Computed values

Formula  Symmetry  Case  Functional  Remark  Workfunction [eV]
Zr4N5  -  (100)-oriented film, about 11 Å thick, with P for the outermost N  r2SCAN meta-GGA  -  4.22
Au2GaSb  I-42d  (110) surface, 9.6 Å film  HISS  doubtful: the cell's symmetry or starting geometry may have kept it from a lower structure  4.84
Ta2Nb2Ru  I4/mmm  (1 1 0) surface, 4.5 Å film  vdW-DF3-opt1  -  4.60
SrInP  P4/nmm  (110) surface, 9.1 Å film  HSE06 hybrid DFT  -  3.89
Zr2Sn  I4/mmm  (101) surface, 13.8 Å film  HSE06 hybrid DFT  -  3.06
MoSeTe  -  As substituting for Te in a sheet, 1 in 12  r2SCAN meta-GGA  doubtful  5.21
V8Pt  I4/mmm  (1 0 1) surface, 8.6 Å film  DFT (PBEsol)  -  3.81
Nb5In  P4/mmm  (1 1 0) surface, 9.6 Å film  r2SCAN meta-GGA  -  4.60
Mg2GaGe  P21/m  (010) surface, 4.0 Å film  AM05  -  3.68
Zn7Al  I4/mmm  (100) surface, 5.8 Å film  r2SCAN meta-GGA  -  4.38
Rh2Si  Pnma  (0 0 1) surface, 11.1 Å film  HSE06 hybrid DFT  -  4.70
Fe8Al2Si  C2/m  (001) surface, 15.8 Å film  N12  -  4.00
Pt4Cu  I4/m  (1 1 0) surface, 12.9 Å film  HSE06 hybrid DFT  -  5.34
Zr6AlAs2  P-62m  (10-10) surface, 6.3 Å film  r²SCAN+D3(BJ)  -  3.63
YAu2Al2  I4/mmm  (1 0 0) surface, 4.1 Å film  r²SCAN+D3(BJ)  -  4.53
SrLaPt2P2  P-3m1  (11-20) surface, 4.1 Å film  HSE06 hybrid DFT  -  3.52
Hf3IrAl3Si2  P-62m  (10-10) surface, 22.7 Å film  MGGAC  -  3.70
W3MoC4  P-6m2  (11-20) surface, 4.3 Å film  HSE06 hybrid DFT  -  4.49
TiIrZn2  P21/m  (001) surface, 10.0 Å film  r2SCAN meta-GGA  -  4.53
Ag6Cu  R-3  (11-20) surface, 7.5 Å film  DFT-LDA  -  4.32
RhPt3  P4/mmm  (1 1 0) surface, 5.8 Å film  DFT (PBEsol)  -  5.61
Co2PtNi2Al5  P4/mmm  (1 1 0) surface, 6.0 Å film  DFT (PBEsol)  -  4.92
Mg4ZnGa  -  (110)-oriented film, about 12 Å thick  r²SCAN-L  -  3.81
Mn2ZnGa  Fm-3m  (1 1 0) surface, 8.3 Å film  DFT-LDA  -  4.67
RuNi3Cu2  P3m1  (11-20) surface, 6.3 Å film  r2SCAN meta-GGA  doubtful  4.40
Zr3In  -  (0001)-oriented film, about 10 Å thick, with Pb for the outermost In  DFT (PBEsol)  -  4.17
MoPt4  I4/m  (1 0 0) surface, 9.3 Å film  GAM  -  5.03
HfAuAg  -  (110)-oriented film, about 8 Å thick  r2SCAN meta-GGA  -  4.42
LaCu2SnSb  P4/nmm  (1 1 0) surface, 8.8 Å film  DFT-LDA  doubtful: the cells may differ in a second way, such as a distortion that only some of them made, so their differences needn't come from the stated change  4.07
RhPt  R-3m  (10-11) surface, 9.4 Å film  WC  -  5.30
CaNbO3  R3c  (11-20) surface, 8.3 Å film  BEEF-vdW  -  3.36
Ru4PdSi5  P4/mmm  (1 1 0) surface, 8.2 Å film  HSE06 hybrid DFT  -  4.99